First-principles data

compound & space group & system & method & mean distance to the nearest neighbour [Å] & mean distance from the Mg site to its 4 nearest neighbours [Å] \\
\hline
MgZnO$_2$ & Pmn2$_1$ & on the lattice of CdZnO2 & PBE & 2.092 & 2.101 \\